DFT results

When gaseous TiCl2(OMe)2 (name: dichlorodimethoxotitanium) is calculated with ωB97M-V//ωB97X-D3(BJ) (remark: not checked against measurements), the vertical ionization energy is 10.76 eV, the adiabatic ionization energy is 9.98 eV, the vertical electron affinity is 0.96 eV, the adiabatic electron affinity is 1.83 eV and the anion vertical detachment energy is 2.49 eV.

When gaseous InMe2(OH2) (name: aquadimethylindium) is calculated with r2SCAN-D4//ωB97X-D3(BJ) (remark: not checked against measurements), the vertical ionization energy is 6.46 eV, the adiabatic ionization energy is 5.22 eV, the vertical electron affinity is 0.46 eV, the adiabatic electron affinity (the anion is in loosely held pieces) is 1.26 eV and the anion vertical detachment energy (the anion is in loosely held pieces) is 1.75 eV.

We ran CCSD(T)//ωB97X-D3(BJ) on gaseous Si(O)HMe (name: hydrido(methyl)oxosilicon) (remark: not checked against measurements) and found that its vertical ionization energy is 10.43 eV, its adiabatic electron affinity is 0.52 eV and its anion vertical detachment energy is 1.33 eV.

We ran ωB97M-V//ωB97X-D3(BJ) on gaseous Mo(MeCp)(CO)(NO) (name: carbonyl(methylcyclopentadienyl)(nitrosyl)molybdenum) (remark: not checked against measurements; the double hybrid and the other functionals disagree) and found that its vertical ionization energy is 7.08 eV and its adiabatic ionization energy is 6.92 eV.

When gaseous WO(OMe) (name: methoxooxotungsten) is calculated with CCSD(T)//ωB97X-D3(BJ) (remark: not checked against measurements), the vertical ionization energy is 8.46 eV and the vertical electron affinity is 1.35 eV.

We ran B2GP-PLYP-D3(BJ)//ωB97X-D3(BJ) on gaseous TaCl4(OSiMe3) (name: tetrachloro(trimethylsiloxo)tantalum) (remark: not checked against measurements) and found that its vertical ionization energy is 10.59 eV, its adiabatic ionization energy (the cation is in loosely held pieces) is 9.24 eV, its vertical electron affinity is 1.67 eV, its adiabatic electron affinity is 2.01 eV and its anion vertical detachment energy is 2.36 eV.

We ran B2GP-PLYP-D3(BJ)//ωB97X-D3(BJ) on gaseous RhCp(CO)(CNMe) (name: carbonyl(cyclopentadienyl)(methyl isocyanide)rhodium) (remark: not checked against measurements) and found that its vertical ionization energy is 6.81 eV, its adiabatic ionization energy is 6.69 eV, its adiabatic electron affinity is 0.12 eV and its anion vertical detachment energy is 1.17 eV.

We ran PBE0-D3(BJ)//ωB97X-D3(BJ) on gaseous TeMeBr (name: bromo(methyl)tellurium) (remark: not checked against measurements) and found that its vertical ionization energy is 8.16 eV, its adiabatic ionization energy is 8.12 eV, its vertical electron affinity is 0.62 eV, its adiabatic electron affinity is 1.62 eV and its anion vertical detachment energy is 2.51 eV.